DFT results

quaternary Heusler CrFeCoGe [F-43m] by LDA => V/N 10.9 Å^3/atom
chalcopyrite-type ZGP, -0.5% (001) biaxial strain by DD-RSH-CAM => calculated Eg (direct) 2.068 eV [experimental value: unstrained ZnGeP2 (I-42d): smallest direct gap = 2.39 eV (300 K, reflectance spectra)]